Simulation summary

Q: What does r²SCAN+rVV10 give for an individual aluminum adatom on the surface of monolayer 1T-HfSe$_{2}$ (remark: may depend on the cell and k-mesh)?
A: The d$_{min}$(adatom–Se) at the lowest-energy adsorption site is 2.72 angstrom, the perpendicular height over the clean surface's highest atom, in the most favorable site is 1.67 angstrom, the Bader charge at the preferred adsorption site is 0.93 e and the size of the adatom's Hirshfeld spin moment at its lowest-energy binding site is 0.00 μ_B.